Formula; Theory; Remark; Adatom adsorption energy, E_ads = E(slab+atom) − E(slab) − E(atom) [eV]
Mo/Ag(2 ML)/Ru(0001) (single adatom, pseudomorphic film); GGA-PBEsol; "the same calculation in r2SCAN+rVV10 missed its lab check on metal adatoms; the adatom is metastable, as it's lower once it enters or rearranges the surface; the added element's arrangement is assumed"; -2.288
a single W adatom on Cu(111) with Zn in a quarter of its top layer; GGA-PBEsol; "the same calculation in r2SCAN+rVV10 missed its lab check on metal adatoms; the added element's arrangement is assumed"; -3.751
single C atom adsorbed on W(100); r2SCAN+rVV10; "not checked against measurements; the program warned about an electronic state; the slab's magnetism may be an artefact"; -9.200
Cu/W(2 ML)/Mo(110) (single adatom, pseudomorphic film); r2SCAN+rVV10; "this method missed its lab check on metal adatoms; the added element's arrangement is assumed"; -3.874
Ru/Cu(2 ML)/Rh(111) (single adatom, pseudomorphic film); GGA-PBEsol; "the same calculation in r2SCAN+rVV10 missed its lab check on metal adatoms; the added element's arrangement is assumed"; -4.277
single Ru adatom on Ta(110) with Sb in a quarter of its top layer; GGA-PBEsol; "the same calculation in r2SCAN+rVV10 missed its lab check on metal adatoms; probably depends on the cell's size; the added element's arrangement is assumed"; -7.161